First-principles data

CsBa5Ta4Nb2O18 (Pmmm), wavelength: 633, thickness: 10 | PBEsol, for the best-conducting or the mean polarisation | lowest plasmon energy for the most conductive or the average polarisation: 1.99 eV
Cs3Ge (C2), wavelength: 555, thickness: 200 | r2SCAN, for the best-conducting or the mean polarisation (remark: above a zero of ε1 at 1.43 eV that is too damped to count) | lowest plasmon energy for the most conductive or the average polarisation: 3.73 eV
Zr7Al2MgN11 (Cm), wavelength: 555, thickness: 200 | r2SCAN, for the best-conducting or the mean polarisation (remark: above a zero of ε1 at 1.73 eV that is too damped to count) | lowest plasmon energy for the most conductive or the average polarisation: 15.58 eV
Na3AuB3H3 (Im-3) | r2SCAN, for the best-conducting or the mean polarisation (remark: above a zero of ε1 at 0.34 eV that is too damped to count) | lowest plasmon energy for the most conductive or the average polarisation: 2.37 eV
Cu2LiCsSe3 (P42/mmc) | r2SCAN, for the best-conducting or the mean polarisation | lowest plasmon energy for the most conductive or the average polarisation: 1.78 eV
Al20Si4P15 (Pmma) | r2SCAN, for the best-conducting or the mean polarisation (remark: above a zero of ε1 at 1.25 eV that is too damped to count) | lowest plasmon energy for the most conductive or the average polarisation: 17.15 eV
Al4Hf3C6 (R-3m) | r2SCAN, for the best-conducting or the mean polarisation (remark: above a zero of ε1 at 0.84 eV that is too damped to count) | lowest plasmon energy for the most conductive or the average polarisation: 20.74 eV
TiVC (I-42d) | r2SCAN, for the best-conducting or the mean polarisation (remark: above a zero of ε1 at 1.31 eV that is too damped to count) | lowest plasmon energy for the most conductive or the average polarisation: 15.77 eV
CoMg2H6 (P42/mnm) | r2SCAN, for the best-conducting or the mean polarisation | lowest plasmon energy for the most conductive or the average polarisation: 1.38 eV
TaSr2O4 (I4/mmm) | r2SCAN, for the best-conducting or the mean polarisation | lowest plasmon energy for the most conductive or the average polarisation: 2.13 eV
CaY2S3 (P-3m1) | r2SCAN, for the best-conducting or the mean polarisation | lowest plasmon energy for the most conductive or the average polarisation: 2.56 eV
SnBi3Sb6 (R3m), wavelength: 633, thickness: 10 | r2SCAN+rVV10, for the best-conducting or the mean polarisation (remark: above a zero of ε1 at 0.35 eV that is too damped to count) | lowest plasmon energy for the most conductive or the average polarisation: 14.82 eV
Cu2Y14P6S7 (R-3m) | r2SCAN, for the best-conducting or the mean polarisation | lowest plasmon energy for the most conductive or the average polarisation: 1.96 eV
Ba2NbO4 (I4/mmm) | r2SCAN, for the best-conducting or the mean polarisation | lowest plasmon energy for the most conductive or the average polarisation: 1.77 eV
CdPtNiMgCa8 (Imm2), wavelength: 633, thickness: 10 | r2SCAN, for the best-conducting or the mean polarisation | lowest plasmon energy for the most conductive or the average polarisation: 9.81 eV
Y3N2 (R-3m) | r2SCAN+D4, for the best-conducting or the mean polarisation (remark: above a zero of ε1 at 0.55 eV that is too damped to count) | lowest plasmon energy for the most conductive or the average polarisation: 13.13 eV
PdMgSr4 (F-43m), wavelength: 633, thickness: 10 | r2SCAN, for the best-conducting or the mean polarisation | lowest plasmon energy for the most conductive or the average polarisation: 6.86 eV
CaHfZrN3 (P3m1) | r2SCAN, for the best-conducting or the mean polarisation | lowest plasmon energy for the most conductive or the average polarisation: 1.82 eV
InNiSr4 (P-1), wavelength: 633, thickness: 10 | r2SCAN, for the best-conducting or the mean polarisation | lowest plasmon energy for the most conductive or the average polarisation: 9.32 eV
Cd5Mg3SbN (P4mm), wavelength: 800, thickness: 10 | r2SCAN, for the best-conducting or the mean polarisation | lowest plasmon energy for the most conductive or the average polarisation: 11.72 eV
Rb12Ag3O5 (P321) | r2SCAN+rVV10, for the best-conducting or the mean polarisation | lowest plasmon energy for the most conductive or the average polarisation: 1.92 eV
In6Ga (Pbcm) | r2SCAN, for the best-conducting or the mean polarisation | lowest plasmon energy for the most conductive or the average polarisation: 11.31 eV
Mg2HfZr3N6 (C2/m) | r2SCAN, for the best-conducting or the mean polarisation | lowest plasmon energy for the most conductive or the average polarisation: 1.90 eV
NdPrTe2 (R3m) | r2SCAN+rVV10, for the best-conducting or the mean polarisation (remark: above a zero of ε1 at 0.27 eV that is too damped to count) | lowest plasmon energy for the most conductive or the average polarisation: 14.74 eV
WAl2CN2 (P3m1) | r2SCAN, for the best-conducting or the mean polarisation | lowest plasmon energy for the most conductive or the average polarisation: 2.01 eV
Ta3N2 (P63/mmc) | r2SCAN+rVV10, for the best-conducting or the mean polarisation (remark: above a zero of ε1 at 0.74 eV that is too damped to count) | lowest plasmon energy for the most conductive or the average polarisation: 15.51 eV
Sr4TiTa3O12 (P4/mmm) | r2SCAN, for the best-conducting or the mean polarisation | lowest plasmon energy for the most conductive or the average polarisation: 2.08 eV
CuSeS (P213) | r2SCAN, for the best-conducting or the mean polarisation | lowest plasmon energy for the most conductive or the average polarisation: 1.74 eV
TbTe (terbium monotelluride) (Fm-3m) | r2SCAN+rVV10, for the best-conducting or the mean polarisation (remark: above a zero of ε1 at 2.33 eV that is too damped to count) | lowest plasmon energy for the most conductive or the average polarisation: 13.96 eV
Ta2As (P4/nmm) | r2SCAN+rVV10, for the best-conducting or the mean polarisation (remark: above a zero of ε1 at 1.27 eV that is too damped to count) | lowest plasmon energy for the most conductive or the average polarisation: 21.54 eV
Mn7Co (Im-3m) | r2SCAN, for the best-conducting or the mean polarisation (remark: above a zero of ε1 at 1.55 eV that is too damped to count) | lowest plasmon energy for the most conductive or the average polarisation: 15.27 eV
ZnZr6S4 (Cmcm) | r2SCAN, for the best-conducting or the mean polarisation (remark: above a zero of ε1 at 4.05 eV that is too damped to count) | lowest plasmon energy for the most conductive or the average polarisation: 19.20 eV